Calculated properties

With scalar-relativistic LDA, we obtain for a neutral K atom interacting with a neutral Pb atom in vacuum (lowest-energy spin-unrestricted solution found) (remark: unlike r2SCAN's) an excess of α over β electrons at an interatomic distance of 0.5 Å of 1 and an excess of α over β electrons at an interatomic distance of 0.6 Å of 3. With PBEsol, we obtain for a Ni substitutional on Al (Ni_Al) in AlIr (Pm-3m) (remark: not checked against measurements; it's magnetic in only some functionals) a ΔE_f relative to the most stable Ni site (Ir-rich limit set by E_f = 0 for a native defect) of 0.00 eV, a ΔE_f relative to the most stable Ni site (Al-rich limit set by E_f = 0 for a native defect) of 0.22 eV and a formation energy relative to the most stable Ni site, at the midpoint of the chemical potential range of 0.06 eV.